First-principles data

Compound & Space group & System & Functional & Remark & Result \\
\hline
tetragonal Ni$_4$BP & P4/mmm, #123 & - & HSE06 hybrid DFT & doubtful: it includes the strain energy of another functional's geometry & E$_{form}$ -0.3 eV atom⁻¹ \\
cubic LaPdP & F-43m, #216 & - & rSCAN & - & m$_h$* (harmonic average over directions) 0.218 mₑ \\
monoclinic Co$_2$AgAl$_2$ & Cm, #8 & - & PET-OMat-S (machine-learned potential) & - & atomic volume 14 A^3/atom \\
monoclinic Sc$_4$SbTe$_4$ & C2/m, #12 & -1% strain applied along the [001] axis & r2SCAN meta-GGA & without LO-TO splitting & highest optical phonon frequency at Γ 230 cm^-1 \\
CuIr3 & Cmmm & - & LDA+SOC & - & near-Fermi-level density of states (DOS, window half-width ≈ 0.2 eV) 1.384 states/eV per atom; ⟨v$_F$⟩ 2.930 10⁵ m/s \\
tetragonal ordered In$_{0.5}$Al$_{0.5}$P & I-42d, #122 & (001) biaxial strain, ε$_∥$ = +3%, ε$_⊥$ = 0 & GGA-PBEsol & - & lowest zone-center optical phonon frequency (negative if imaginary) 84.01 cm^-1 \\
hexagonal Mg$_2$NiSi & P6$_3$/mmc, #194 & - & MACE-MPA-0 (machine-learned potential) & - & arithmetic mean of the Voigt and Reuss shear moduli 56.63 GPa; E$_{VRH}$ 138.7 GPa; c$_{11}$ 186.5 GPa; c$_{12}$ 80.18 GPa; c$_{13}$ 34.91 GPa; c$_{33}$ 117.2 GPa \\
BAlNAs & R3m & - & HSE06 hybrid DFT & - & calculated band gap E$_g$ 0.0 eV \\